Computed values

Crystal & Theory & Remark & Result \\
\hline
ZnO(0001) covered by Pt$_3$Zn & r2SCAN with HSE06 band edges & this method failed its lab check & n-type Schottky barrier 0.72 eV; p-type Schottky barrier 1.77 eV \\
LiH(100) [Fm$\bar{3}$m] deposited on BaS(100) [Fm$\bar{3}$m] & r2SCAN+rVV10 & - & W$_{sep}$ 0.39 J/m²; d$_{min}$ (film–substrate) 2.46 angstrom; interface dipole potential step ΔV 0.33 eV \\
4H-SiC covered by a-Si$_{0.7}$Nb$_{0.3}$O$_{2.15}$ & r²SCAN & a learned potential made the glass & density of the insulating layer 2.490 g/cc; insulator ε$_∞$ 2.463 \\
Si(001) covered by CoSi$_2$, with interfacial Ga & r²SCAN & - & interfacial energy γ 1.23 J/m² \\
CaF$_2$(111) [Fm$\bar{3}$m] deposited on phosphorene & r2SCAN+rVV10 & this method missed its lab check & bulk static ε$_{zz}$ of the film material (z along the film normal) 7.05; bulk ε$_∞$,zz of the film material (z along the film normal) 2.20 \\
Sb(0001) [R$\bar{3}$m] deposited on La$_2$O$_3$(0001) [P$\bar{3}$m1] & r2SCAN+rVV10 & - & d$_{min}$ (film–substrate) 3.19 angstrom; interface dipole potential step ΔV 0.35 eV \\
PtCoO$_2$(0001) [R$\bar{3}$m] deposited on Bi$_{12}$SiO$_{20}$(100) [I23] & r2SCAN+rVV10 & this method failed a lab check: work of separation & W$_{sep}$ 2.64 J/m² \\
In$_{0.1875}$Al$_{0.8125}$P/In$_{0.75}$Al$_{0.25}$P, coherently strained to (001)-oriented GaAs & HSE06 with spin–orbit coupling & - & CBM of In$_{0.75}$Al$_{0.25}$P relative to In$_{0.1875}$Al$_{0.8125}$P 0.281 eV; VBM of In$_{0.1875}$Al$_{0.8125}$P relative to In$_{0.75}$Al$_{0.25}$P -0.318 eV; calculated bandgap of In$_{0.1875}$Al$_{0.8125}$P 2.039 eV; calculated bandgap of In$_{0.75}$Al$_{0.25}$P 2.002 eV \\